When Sn substituting for Al (next to 6 C) in Al2CO in R-3m (1 in 16) is calculated with HSE06, the computed widest band gap in the vicinity of the Fermi level is 1.558 eV and the computed gap between the highest occupied and lowest unoccupied levels is 0.000 eV.
In experiments on HfS3 (P21/m), the optical gap is 2.8 eV (ZrSe3 type, optical absorption). When monoclinic HfS₃ in P2₁/m is calculated with HSE06+D3(BJ), the computed widest band gap in the vicinity of the Fermi level is 1.974 eV and the computed gap between the highest occupied and lowest unoccupied levels is 1.974 eV.